tetragonal Sn3RhBa in I4mm was studied in r2SCAN, where its abs. cross section per particle volume (small sphere in water, 400–700 nm) equals 18 μm²/μm³ and its abs. cross section per particle volume (small sphere in water, 700–1350 nm) equals 5.7 μm²/μm³.
Within r2SCAN, tetragonal Pd7As2Te in I4/mmm is found to have an abs. cross section per particle volume (small sphere in water, 400–700 nm) of 20 μm²/μm³ and an abs. cross section per particle volume (small sphere in water, 700–1350 nm) of 5.8 μm²/μm³.
Within r2SCAN, tetragonal Zn5PtNi4 in P4/mmm is found to have an abs. cross section per particle volume (small sphere in water, 400–700 nm) of 24 μm²/μm³ and an abs. cross section per particle volume (small sphere in water, 700–1350 nm) of 5.1 μm²/μm³.
Within r2SCAN, hexagonal Sc3TlN2 in P63/mmc is found to have an abs. cross section per particle volume (small sphere in water, 400–700 nm) of 25 μm²/μm³ and an abs. cross section per particle volume (small sphere in water, 700–1350 nm) of 6.7 μm²/μm³.
tetragonal AlIr5Zr2B2 in P4/mbm was studied in r2SCAN, where its abs. cross section per particle volume (small sphere in water, 400–700 nm) equals 11 μm²/μm³ and its abs. cross section per particle volume (small sphere in water, 700–1350 nm) equals 3.8 μm²/μm³.
monoclinic BiLa4Sb2N2 in C2/m was studied in r2SCAN+rVV10, where its abs. cross section per particle volume (small sphere in water, 400–700 nm) equals 11 μm²/μm³ and its abs. cross section per particle volume (small sphere in water, 700–1350 nm) equals 6.1 μm²/μm³.
Within r2SCAN, tetragonal Ga2AuPdCa in P4/nmm is found to have an abs. cross section per particle volume (small sphere in water, 400–700 nm) of 26 μm²/μm³ and an abs. cross section per particle volume (small sphere in water, 700–1350 nm) of 4.1 μm²/μm³.
Within r2SCAN, tetragonal Ga5CuMg in P4/mmm is found to have an abs. cross section per particle volume (small sphere in water, 400–700 nm) of 5.9 μm²/μm³ and an abs. cross section per particle volume (small sphere in water, 700–1350 nm) of 1.7 μm²/μm³.
orthorhombic Pd4Sc3Ge2Si2 in Immm was studied in r2SCAN, where its abs. cross section per particle volume (small sphere in water, 400–700 nm) equals 13 μm²/μm³ and its abs. cross section per particle volume (small sphere in water, 700–1350 nm) equals 4.5 μm²/μm³.
Within r2SCAN, tetragonal AlFeIr2 in P4/mmm is found to have an abs. cross section per particle volume (small sphere in water, 400–700 nm) of 9.5 μm²/μm³ and an abs. cross section per particle volume (small sphere in water, 700–1350 nm) of 5.2 μm²/μm³.
hexagonal Sn2Al3PtMg3 in P-62m was studied in r2SCAN, where its abs. cross section per particle volume (small sphere in water, 400–700 nm) equals 9.1 μm²/μm³ and its abs. cross section per particle volume (small sphere in water, 700–1350 nm) equals 2.9 μm²/μm³.
Within r2SCAN, PrCuCd in P-62m is found to have an abs. cross section per particle volume (small sphere in water, 400–700 nm) of 20 μm²/μm³ and an abs. cross section per particle volume (small sphere in water, 700–1350 nm) of 6.7 μm²/μm³.
Within r2SCAN, monoclinic La4COS2 in P2/m is found to have an abs. cross section per particle volume (small sphere in water, 400–700 nm) of 17 μm²/μm³ and an abs. cross section per particle volume (small sphere in water, 700–1350 nm) of 21 μm²/μm³.
ScIrAl in Pnma was studied in r2SCAN, where its abs. cross section per particle volume (small sphere in water, 400–700 nm) equals 14 μm²/μm³ and its abs. cross section per particle volume (small sphere in water, 700–1350 nm) equals 5.0 μm²/μm³.
Within r2SCAN, tetragonal Pt14WNb in P4/mmm is found to have an abs. cross section per particle volume (small sphere in water, 400–700 nm) of 9.5 μm²/μm³ and an abs. cross section per particle volume (small sphere in water, 700–1350 nm) of 2.2 μm²/μm³.
LaCuAs in P63/mmc was studied in r2SCAN, where its abs. cross section per particle volume (small sphere in water, 400–700 nm) equals 15 μm²/μm³ and its abs. cross section per particle volume (small sphere in water, 700–1350 nm) equals 3.4 μm²/μm³.
tetragonal GaPt6Mo in P4/mmm was studied in r2SCAN, where its abs. cross section per particle volume (small sphere in water, 400–700 nm) equals 8.1 μm²/μm³ and its abs. cross section per particle volume (small sphere in water, 700–1350 nm) equals 3.0 μm²/μm³.
Within r2SCAN, Ti3V2Si3 in P63/mcm is found to have an abs. cross section per particle volume (small sphere in water, 400–700 nm) of 14 μm²/μm³ and an abs. cross section per particle volume (small sphere in water, 700–1350 nm) of 3.6 μm²/μm³.
Within r2SCAN, orthorhombic InCa2Si2 in Cmmm is found to have an abs. cross section per particle volume (small sphere in water, 400–700 nm) of 17 μm²/μm³ and an abs. cross section per particle volume (small sphere in water, 700–1350 nm) of 8.1 μm²/μm³.
monoclinic Al5Pd2 in C2/c was studied in r2SCAN, where its abs. cross section per particle volume (small sphere in water, 400–700 nm) equals 11 μm²/μm³ and its abs. cross section per particle volume (small sphere in water, 700–1350 nm) equals 4.4 μm²/μm³.
Within r2SCAN, hexagonal SnCu2La2Si in P-6m2 is found to have an abs. cross section per particle volume (small sphere in water, 400–700 nm) of 16 μm²/μm³ and an abs. cross section per particle volume (small sphere in water, 700–1350 nm) of 6.0 μm²/μm³.
trigonal YSr2S3 in P-3m1 was studied in r2SCAN, where its abs. cross section per particle volume (small sphere in water, 400–700 nm) equals 7.1 μm²/μm³ and its abs. cross section per particle volume (small sphere in water, 700–1350 nm) equals 31 μm²/μm³.
TaW3Mo4 in Pmmm was studied in r2SCAN, where its abs. cross section per particle volume (small sphere in water, 400–700 nm) equals 10 μm²/μm³ and its abs. cross section per particle volume (small sphere in water, 700–1350 nm) equals 4.1 μm²/μm³.
Within r2SCAN, hexagonal AgRhY in P63/mmc is found to have an abs. cross section per particle volume (small sphere in water, 400–700 nm) of 15 μm²/μm³ and an abs. cross section per particle volume (small sphere in water, 700–1350 nm) of 6.4 μm²/μm³.
Within r2SCAN, cubic AlZnCuNi in F-43m is found to have an abs. cross section per particle volume (small sphere in water, 400–700 nm) of 21 μm²/μm³ and an abs. cross section per particle volume (small sphere in water, 700–1350 nm) of 4.1 μm²/μm³.
Within r2SCAN, tetragonal Al3Rh4Sc in P4/mmm is found to have an abs. cross section per particle volume (small sphere in water, 400–700 nm) of 15 μm²/μm³ and an abs. cross section per particle volume (small sphere in water, 700–1350 nm) of 6.0 μm²/μm³.
TmRhSn in P-62m was studied in r2SCAN, where its abs. cross section per particle volume (small sphere in water, 400–700 nm) equals 12 μm²/μm³ and its abs. cross section per particle volume (small sphere in water, 700–1350 nm) equals 6.2 μm²/μm³.
La2Rh5InB2 in P4/mbm was studied in r2SCAN, where its abs. cross section per particle volume (small sphere in water, 400–700 nm) equals 12 μm²/μm³ and its abs. cross section per particle volume (small sphere in water, 700–1350 nm) equals 7.7 μm²/μm³.
Sr3In3Al2 in Cmcm was studied in r2SCAN, where its abs. cross section per particle volume (small sphere in water, 400–700 nm) equals 13 μm²/μm³ and its abs. cross section per particle volume (small sphere in water, 700–1350 nm) equals 4.5 μm²/μm³.
orthorhombic SnMg4 in Imma was studied in r2SCAN, where its abs. cross section per particle volume (small sphere in water, 400–700 nm) equals 6.4 μm²/μm³ and its abs. cross section per particle volume (small sphere in water, 700–1350 nm) equals 2.0 μm²/μm³.
rhombohedral Ga4Pt2NiSr in R-3m was studied in r2SCAN, where its abs. cross section per particle volume (small sphere in water, 400–700 nm) equals 23 μm²/μm³ and its abs. cross section per particle volume (small sphere in water, 700–1350 nm) equals 5.4 μm²/μm³.
Within r2SCAN+rVV10, orthorhombic InSb3 in Cmcm is found to have an abs. cross section per particle volume (small sphere in water, 400–700 nm) of 8.3 μm²/μm³ and an abs. cross section per particle volume (small sphere in water, 700–1350 nm) of 2.3 μm²/μm³.